First-principles data

Q: What does r2SCAN give for GeV2O7 (Pa-3, cubic)?
A: The heat of formation is -2.26 eV/atom.

Task: estimate the r2SCAN+rVV10 result for Ni2Bi3 (R-3c, rhombohedral).
Answer: heat of formation 0.01 eV/atom